## Sr2MnTiO6 (Fm-3m), (110) surface, ending in half a plane of O over Sr2MnTiO2
r²SCAN+U results
directionally averaged tensile surface stress: 0.0 N/m

## half-Heusler MgCuBi, (100) face, top layer half a layer of Cu, then MgBi
DFT (r2SCAN) results
directionally averaged tensile surface stress: 0.1 N/m

## orthorhombic Ti4N3 (Cmmm), (201) face, top layer Ti4N3, then Ti4N3
DFT (r2SCAN) results
directionally averaged tensile surface stress: 4.1 N/m

## orthorhombic BaSn2S5 (Pccn), (001) face, top layer Ba, then 3 S
r²SCAN+rVV10 results
directionally averaged tensile surface stress: 0.1 N/m

## cubic SrPtSi (P2_13), (100) face, top layer Pt, then Sr
DFT (r2SCAN) results
directionally averaged tensile surface stress: 0.4 N/m

## rhombohedral PtB (R-3m), (0001) face, top layer Pt, then B
DFT (r2SCAN) results
directionally averaged tensile surface stress: -5.0 N/m

## monoclinic BiTeSe (C2/m), (20-1) face, top layer Se, then Te
r²SCAN+rVV10 results
directionally averaged tensile surface stress: 0.3 N/m

## orthorhombic CaPtGa (Pnma), (001) face, top layer Ca, then Pt
DFT (r2SCAN) results
directionally averaged tensile surface stress: 1.2 N/m

## monoclinic HfZr5N6 (C2/m), (131) face, top layer HfZr5N6, then HfZr5N6
DFT (r2SCAN) results
directionally averaged tensile surface stress: 4.1 N/m

## tetragonal Mg5Zn (P4/mmm), (103) face, top layer Mg, then Mg and MgZn
DFT (r2SCAN) results
directionally averaged tensile surface stress: 1.2 N/m

## orthorhombic NbSi (Cmcm), (010) face, top layer Si, then Nb
DFT (r2SCAN) results
directionally averaged tensile surface stress: 4.3 N/m

## tetragonal SrCr2As2 (I4/mmm), (001) face, top layer half a layer of Sr, then As
DFT (r2SCAN) results
directionally averaged tensile surface stress: 0.6 N/m